r2SCAN+rVV10 gives a parallel bilayer of Bi2Te3 in AbCaB AbCaB stacking (site order: bottom to top, uppercase = anion) (remark: not checked against measurements) an energy relative to AbCaB CaBcA stacking of 24.40 meV per unit cell.